First-principles data

In experiments on SeSn (Pnma), the band gap is 0.9 eV (indirect). According to HSE, SeSn (P63mc) has a computed band gap of 0.29 eV.
At the r²SCAN+rVV10 level, FeHf2Rh (P4/mmm) shows a computed band gap of 0.00 eV.
At the HSE level, CsNaO4Os (I-4) (-0.5% biaxial strain in the (100) plane) shows a computed band gap of 2.56 eV.
At the HSE level, Hf3ScTa2 (P-62m) shows a computed band gap of 0.00 eV.
At the r²SCANh level, AlBaGaSe4 (P4/nbm) (+1.5% biaxial strain in the (001) plane, other dimensions held) shows a computed band gap of 2.98 eV.
At the HSE level, GaInN4Sc2 (P2/m) (+1.6% biaxial strain in the (001) plane) shows a computed band gap of 2.63 eV.
According to HSE, Ag2I4Pb (C2/m) has a computed band gap of 3.11 eV.
At the r²SCAN level, ordered YSi0.25Ge0.75 (Cm) shows a computed band gap of 0.00 eV.
At the GGA-PBEsol level, CdHg3MgS5 (R3m) (-4.5% biaxial strain in the (10-10) plane, other dimensions held) shows a computed band gap of 0.22 eV.
According to HSE, Cd2STe2Zn (I-4m2) has a computed band gap of 1.52 eV.
At the PBEsol+DMFT level, BaCu3O4 (Cmmm) (+3% uniaxial strain along [001]) shows a computed band gap of 0.00 eV.
At the HSE03 level, L12 CrPd3 shows a computed band gap of 0.00 eV.
According to DFT-LDA, AlIn3La2Te6 (Cm) has a computed band gap of 0.00 eV.
Measurements on SSeZr (P-3m1) find a band gap of 1.46 eV (single crystal, n-type, approximate). According to MS1, SSeZr (P3m1) (+3% biaxial strain in the (0001) plane) has a computed band gap of 1.07 eV.
According to PBEsol+SOC, InLiPtZr (F-43m) (+1% biaxial strain in the (001) plane) has a computed band gap of 1.02 eV.
When unstrained LiNbO3 (R3c) is measured, the optical gap is 3.68 eV (direct, stoichiometric composition). At the r²SCAN level, ferroelectric LiNbO3 (R3c) (-0.5% biaxial strain in the (0001) plane) shows a computed band gap of 4.01 eV.